Calculated properties

Task: estimate the r2SCAN result for Os1 P4 in #20.
Answer: hole effective mass (harmonic mean over directions) 0.368 mₑ

Q: What does LDA give for Al1 Au1 Ti1 in #216 (remark: doubtful)?
A: The hole effective mass (harmonic mean over directions) is 0.364 mₑ.